bare W(110), (cyclopentadienyl)tris(dimethylamido)hafnium adsorbed on a full inhibitor layer of benzaldehyde (bound by benzaldehyde → C7H5O* + ½ H2; 2.0 per nm²), 1.48 nm² cell by optB88-vdW//r2SCAN+rVV10 (remark: not checked against measurements) -> molecular adsorption energy (negative if bound) -1.02 eV
amorphous SiO2 with 4.1 OH/nm², H2 adsorbed on a full inhibitor layer of methanesulfonic acid (bound by MeSO3H + OH* → CH3SO3* + H2O; 3.4 per nm²), slab cell with a surface area of 1.45 nm² by ωB97M-V//r2SCAN+rVV10 (remark: r2SCAN+rVV10 missed its lab check on layers' densities and losses; one patch of a glass that a learned potential made; the slab has a lower form) -> molecular adsorption energy (negative if bound) -0.12 eV
bare Mo(110), MoOCl4 adsorbed on a full inhibitor layer of butanal (bound by butanal → C4H7O* + ½ H2; 5.9 per nm²), less one molecule per cell,, 1.54 nm² cell by optB88-vdW//r2SCAN+rVV10 (remark: not checked against measurements; it binds more strongly between the inhibitors; the adsorbed precursor is ionized, so this holds only at about one per cell) -> molecular adsorption energy (negative if bound) -1.81 eV
clean Cu(111), butylsilane adsorbed, slab cell with a surface area of 0.88 nm² by r2SCAN+rVV10 -> molecular adsorption energy (negative if bound) -0.98 eV
amorphous Si3N4 with 4.3 NH2 and 4.3 NH per 100 Å² of surface, trichloro(cyclopentadienyl)hafnium adsorbed, slab cell with a surface area of 1.16 nm² by r2SCAN+rVV10 (remark: not checked against measurements; one patch of a glass that a learned potential made; the slab has a lower form) -> molecular adsorption energy (negative if bound) -1.48 eV
bare Ru(0001), tricarbonyl(trimethylenemethane)ruthenium adsorbed on a full inhibitor layer of methanethiol (bound by MeSH → CH3S* + ½ H2; 6.3 per nm²), 1.57 nm² cell by rev-vdW-DF2//r2SCAN+rVV10 (remark: not checked against measurements) -> molecular adsorption energy (negative if bound) -0.29 eV
amorphous Al2O3 with 7.2 OH/nm², MoO2Cl2 adsorbed on a full inhibitor layer of bis(dimethylamino)dimethylsilane (bound by SiMe2(NMe2)2 + H* → SiC4H12N* + C2H7N; 1.8 per nm²), slab cell with a surface area of 1.11 nm² by r2SCAN+rVV10 (remark: not checked against measurements; includes a rearrangement of the surface; one patch of a glass that a learned potential made; the slab has a lower form) -> molecular adsorption energy (negative if bound) -1.50 eV
clean (100) surface of TiN, bis(ethylcyclopentadienyl)ruthenium adsorbed on a full inhibitor layer of thiophene (bound by thiophene → C4H3S* + ½ H2; 3.9 per nm²), less one molecule per cell,, slab cell with a surface area of 1.78 nm² by rev-vdW-DF2//r2SCAN+rVV10 (remark: not checked against measurements) -> molecular adsorption energy (negative if bound) -1.00 eV
amorphous HfO2 with 6.7 OH/nm², MoO2Cl2 adsorbed, slab cell with a surface area of 1.19 nm² by optB88-vdW//r2SCAN+rVV10 (remark: not checked against measurements; one patch of a glass that a learned potential made) -> molecular adsorption energy (negative if bound) -1.70 eV